- Fe7Mn [Cmmm, No. 65]: LDA (VWN) magnetic moment 1.91 Bohr magnetons per atom
- Zn2CdCuO4 [Pm, No. 6]: optB88-vdW magnetic moment 0.13 Bohr magnetons per atom
- yavapaiite-type MoBaP2O8, biaxially strained by +1.6% in the (001) plane: r2SCAN+rVV10 magnetic moment 0.17 Bohr magnetons per atom
- Co4MoTa [F-43m, No. 216]: PBE magnetic moment 0.27 Bohr magnetons per atom
- MoWFe2Ga4Ge4 [I-42m]: r2SCAN magnetic moment 0.47 Bohr magnetons per atom
- ordered EuTe0.5Se0.5 [R-3m, No. 166]: PBEsol magnetic moment 3.49 Bohr magnetons per atom
- bcc Fe [Im-3m]: PW91 magnetic moment 2.19 Bohr magnetons per atom [measured: saturation moment per atom = 2.2 μB (bulk)]
- AlNiLi2O4 [C2/m, No. 12], biaxially strained by +3% in the (001) plane: PBE magnetic moment 0.12 Bohr magnetons per atom
- Li8VO6 [R-3], +1.5% biaxial strain in the (0001) plane: PW91 magnetic moment 0.07 Bohr magnetons per atom
- ZnCo3F8 [P2/m, No. 10], -1.5% uniaxial strain parallel to [010]: WC magnetic moment 0.75 Bohr magnetons per atom
- Cr4GaCuS8 [F-43m, No. 216]: PBE magnetic moment 0.85 Bohr magnetons per atom
- MnPC [Pmm2, No. 25]: PBE magnetic moment 0.96 Bohr magnetons per atom
- TaFeSr2O6 [P4/mmm, No. 123], +0.5% uniaxial strain parallel to [100]: r2SCAN magnetic moment 0.47 Bohr magnetons per atom
- NbCrCSi [R3m, No. 160]: WC magnetic moment 0.06 Bohr magnetons per atom
- CoFe [Imma, No. 74]: PBEsol magnetic moment 2.20 Bohr magnetons per atom [measured: CoFe (Pm-3m): saturation moment per atom = 2.5 μB (0 K)]
- layered lithium nickel oxide [R-3m, No. 166], biaxially strained by +1.5% in the (0001) plane: PBEsol magnetic moment 0.25 Bohr magnetons per atom
- Fe2MnSi [R-3m, No. 166], biaxially strained by -1% in the (11-20) plane: PBE (remark: doubtful) magnetic moment 0.00 Bohr magnetons per atom [measured: unstrained Fe2MnSi (L2_1, Fm-3m): saturation moment per atom = 0.583 μB]
- manganese(II) sulfide [P63/mmc, No. 194], external pressure of 7.5 GPa: PBE magnetic moment 0.00 Bohr magnetons per atom
- iron carbide [Pnma, No. 62], biaxially strained by +1.5% in the (100) plane: WC magnetic moment 1.25 Bohr magnetons per atom [measured: unstrained Fe3C (cementite, Pnma): saturation moment per atom = 1.2 μB (291 K, average per Fe atom at 18 C)]
- Ni3Fe2 [P-3m1, No. 164], biaxially strained by -1.5% in the (0001) plane: WC magnetic moment 1.36 Bohr magnetons per atom [measured: unstrained Fe0.4Ni0.6 (alloy, Fm-3m): saturation moment per atom = 1.45 μB]
- TiNbCrN3 [P3m1]: HSE06 magnetic moment 0.43 Bohr magnetons per atom
- ScMn2Sb2 [P-3m1], +1.2% biaxial strain in the (0001) plane: AM05 magnetic moment 0.00 Bohr magnetons per atom
- Ga3NiKO6 [P-1, No. 2]: PBE+U magnetic moment 0.18 Bohr magnetons per atom
- Bi2MnSe4, atomically thin sheet: RPBE magnetic moment 0.71 Bohr magnetons per atom